First-principles data

PBEsol gives IrCaRbH6 (No. 216) (remark: without LO-TO splitting) a top optical phonon of 2007 cm-1. PBEsol gives TaNbCr4C4N2 (Imm2) a volume of 9.0 Å³/atom. r2SCAN gives Sn6SiO8 (No. 216) a static permittivity of 14.3. HSE06 gives CaMgZn2Al (I-4m2) (-0.75% biaxial strain in the (001) plane) a computed band gap of 0.00 eV. MACE-MPA-0 (machine-learned potential) predicts that Ti2Se3 (No. 167) ((0001) biaxial strain, ε = +1%) has a volume of 21.2 Å³/atom. HSE06 predicts that BiLiH6 (No. 149) (remark: without LO-TO splitting) has a top optical phonon of 1619 cm-1. PET-OMat-S (machine-learned potential) predicts that Au10MoCr (No. 12) has a volume of 17.3 Å³/atom. HSEsol+SOC gives Pt2YSc (No. 123) a volume of 18.9 Å³/atom. LAK predicts that PbLi2Se3 (No. 44) (remark: doubtful) has a hole mass (harmonic mean over directions) of 0.775 m_e. LDA gives GaB2NAs2 (No. 156) (at 6 GPa) (remark: doubtful: the gap is so narrow that the bands may be crossed or inverted) a computed smallest direct gap of 0.128 eV. PET-OMAD-S (machine-learned potential) gives Ca2Rh (Fm-3m) a bulk modulus of 45 GPa. PBEsol predicts that Al4Ga2AsSb5 (No. 156) has an elastic constant C33 of 108.8 GPa, an elastic constant C44 of 27.43 GPa, a Poisson's ratio (Hill average) of 0.264, a Vickers hardness (empirical estimate) of 4.682 GPa, a longitudinal speed of sound in a polycrystal of 4.576 km/s and a transverse speed of sound in a polycrystal of 2.590 km/s.